Within r²SCAN, PbSi2O5 in P21/c is found to have an energy of formation of -2.6 eV per atom. AcBiO2Te in Cmcm was studied in r²SCAN+rVV10, where its energy of formation equals -2.2 eV per atom.